Computed values

Formula	Space group	Functional	Remark	Electron effective mass [m₀]
CsNa₂SbSe₃S	Cm	SOGGA11	-	1.60
Cd2SnGeBr8	P-1	rVV10	-	0.49
Zn₃TeS₂	I2₁2₁2₁	TM	-	0.13
PtSe₂I₆	P-1	rVV10	doubtful	0.12
MgHgZn₂S₄	I-42m	r2SCAN	-	0.21
KNaHgTe₂	I-4m2	r2SCAN	-	0.11
Ba2SbH	P4/nmm	r2SCAN	-	0.25
Ra₂SO	Imm2	HISS	-	0.29
GeSn₂S₃Se₃	R3	r2SCAN+D3(BJ)	-	0.37
SrAl₂SnO₆	R-3	r2SCAN+D3(BJ)	-	0.44
BaSr₃Te₂Br₄	Pm	GLLB-SC	doubtful	0.63
AgCd₂GaS₄	I-42m	PBEsol	-	0.12
HgMg₃STe₃	P3m1	r2SCAN+rVV10	-	0.14
Ba₂Ga₄Se₃STe₄	Pm	PBEsol	-	0.33
Rb4CdP2	R-3m	optB88-vdW	-	0.25
KCP	Cc	TM	-	0.78
K₂MgZn₂Se₄	C2/m	r2SCAN	-	0.23
Sb2BiPTe2Se4	Cm	SCAN+rVV10	-	0.21
MgHg₂ZnTe₄	P-4m2	r2SCAN+rVV10+SOC	-	0.06
CdHgIn₂F₁₀	P-1	LDA	-	0.45
Cd₂Be₃S₃Se₂	Imm2	HSEsol	-	0.23
Na₂AlGaTe₄	I-42m	r2SCAN+D3(BJ)-ATM	-	0.27
Ca₂SrI₆	P-62m	r2SCAN	-	0.60
Ir2P2TeS	P21	r2SCAN	-	0.66